Simulation summary

Within HSE06 hybrid DFT, O9 Pt1 V3 (C2/c) is found to have a largest sphere-integrated V moment magnitude of 0.26 Bohr magnetons and a largest sphere-integrated Pt moment magnitude of 0.20 Bohr magnetons.
Na1 O4 Rb1 Ru1 (P2$_1$/m) was studied in r2SCAN meta-GGA, where its effective electron mass at 3° to the a direction equals 20 m_e and its m$_e$*[010] equals 21 m_e.
Within r²SCAN+rVV10, Ca1 F8 Sb2 (C2/m) is found to have a C$_{46}$ of 8.4 GPa.
Re3 Sc2 Si4 (P4$_1$2$_1$2) was studied in r2SCAN meta-GGA, where its main component V$_{zz}$ of the EFG tensor at Sc equals -1.98 ×10²¹ V/m², its (V$_{xx}$ − V$_{yy}$)/V$_{zz}$ at the Sc site equals 0.46, its absolute value of the nuclear quadrupole coupling constant of scandium equals 10.6 MHz and its highest-frequency Sc NQR line equals 2.21 MHz.
Within r2SCAN meta-GGA, H8 Li5 Mn1 (Cmmm) is found to have a main component V$_{zz}$ of the EFG tensor at Mn of 12.8 ×10²¹ V/m², a (V$_{xx}$ − V$_{yy}$)/V$_{zz}$ at the Mn site of 0.09, an absolute value of the nuclear quadrupole coupling constant of manganese of 102 MHz and a highest-frequency Mn NQR line of 30.5 MHz.
Within r2SCAN meta-GGA, EuHP4O12 (P-1) is found to have a ∂E$_g$/∂p of 17.0 meV/GPa, a calculated derivative of the band gap with respect to ln V of -0.47 eV, a calculated dE_g^dir/d ln V of -0.56 eV, a log-log slope of magnetic moment versus volume of 0.02 and a bulk modulus of elasticity of 27.8 GPa.
Ba$_2$LuCmO$_6$ (Fm$\bar{3}$m) was studied in r2SCAN meta-GGA, where its ΔE$_f$ with SOC equals -3.129 eV atom⁻¹ and its Fermi-level DOS including spin-orbit effects equals 0.29 per eV per atom.
Y$_2$Zr$_2$O$_7$ (yttrium zirconate) (C2/m) was studied in r2SCAN meta-GGA, where its formation energy equals -3.71 eV atom⁻¹. When Y2Zr2O7 (Fm-3m) is measured, the formation enthalpy is -985.18 kcal/mol, or -3.8838 eV/atom (298 K).
Al1 F5 Zn1 (C2/c) was studied in r2SCAN meta-GGA, where its ∂E$_g$/∂p equals 72.6 meV/GPa, its calculated derivative of the band gap with respect to ln V equals -4.91 eV and its bulk modulus of elasticity equals 67.7 GPa.
I1 O6 Ra2 Rb1 (R$\bar{3}$) was studied in r2SCAN meta-GGA, where its effective mass of conduction electrons within the a–b plane equals 0.47 m_e and its conduction-band effective mass along c equals 0.49 m_e.
Within r2SCAN meta-GGA, Ir$_2$S$_3$ (iridium sesquisulfide) (R$\bar{3}$c) is found to have an average Bader charge of Ir of 0.60 e and an average Bader charge of S of -0.40 e.
Within r2SCAN meta-GGA, Al2 Ga1 Ge2 Ru1 Sc3 (Amm2) is found to have a number of 4p electrons per germanium atom in filled states of 3.2 and a centroid of the occupied Ge 4p PDOS (E$_F$ = 0) of -3.18 eV.
Fe1 In2 O7 Sb1 (Imma) was studied in r²SCAN+U, where its energy separation to the next valence band of the same spin equals 0.34 eV.
SrZrO$_3$ (SZO) (R$\bar{3}$) was studied in r2SCAN meta-GGA, where its electron effective mass equals 2.00 m_e.
Ca6Mg7 (R-3m) was studied in r2SCAN meta-GGA, where its average Bader charge of Ca equals 0.99 e and its average Bader charge of Mg equals -0.85 e.
Within r2SCAN meta-GGA, AuSb2As (R-3m) is found to have a free-carrier plasma energy without interband screening of 9.20 eV, a lowest-energy plasmon of 16.08 eV, a Q$_{LSP}$ (−ε′/ε″) at 633 nm of 2.1, a solar absorptance of an opaque sample of 12 %, a VLT (10 nm film) of 14 % and a hyperbolic window width of 0.00 eV.
Within r²SCAN+U, LaCeTi2O6 (Pmn21) is found to have an E above hull of 1 meV per atom and a crystal density of 6.23 g/cm3.
Mg3Al11 (Immm) was studied in r2SCAN meta-GGA, where its interband ε$_2$ at 0.5 eV equals 166, its interband ε$_2$ at 0.75 eV equals 96, its interband ε$_2$ at 1 eV equals 68, its interband ε$_2$ at 1.25 eV equals 59, its interband ε$_2$ at 1.5 eV equals 50 and its interband ε$_2$ at 2 eV equals 31.
Within r²SCAN+rVV10, Cd1 I6 Tl4 (P4/mnc) is found to have a hole eff. mass (ab plane) of 0.76 m_e and a hole effective mass along [001] of 0.47 m_e.
Within r²SCAN+rVV10, I1 Si2 Te2 (P$\bar{1}$) is found to have an average Bader charge of Si of 0.73 e, an average Bader charge of Te of -0.47 e and an average Bader charge of I of -0.52 e.
Within r2SCAN meta-GGA, Ba2Y(CO3)2F3 (Pbcn) is found to have a G-modulus of 29.0 GPa, a Young modulus of 77.2 GPa, a negative ratio of transverse to axial strain of 0.33, a crystal density of 4.62 g/cm3, a bulk modulus of elasticity of 74.0 GPa and a universal elastic anisotropy index of 0.33.
Within r2SCAN meta-GGA, Cr3 V1 (Immm) is found to have an average Bader charge of V of 0.45 e and an average Bader charge of Cr of -0.15 e.
Within r2SCAN meta-GGA, Zr6ON2 (Pnnm) is found to have a plasma energy of 2.22 eV, a root-mean-square Fermi velocity of 2.07 ×10⁵ m/s, a λ × ρ$_0$ of 23.2 ×10⁻¹⁶ Ω m², a smallest intraband plasma frequency of 1.83 eV, an ω$_p$,max of 2.48 eV and an electrical resistivity times electron mean free path (ρ·λ) for transport along the best axis of 19.1 ×10⁻¹⁶ Ω m².
CaNiIrGe2 (I-4m2) was studied in r2SCAN meta-GGA, where its plasma energy equals 4.43 eV, its root-mean-square Fermi velocity equals 5.65 ×10⁵ m/s, its λ × ρ$_0$ equals 14.6 ×10⁻¹⁶ Ω m², its smallest intraband plasma frequency equals 4.32 eV, its ω$_p$,max equals 4.65 eV and its electrical resistivity times electron mean free path (ρ·λ) for transport along the best axis equals 14.6 ×10⁻¹⁶ Ω m².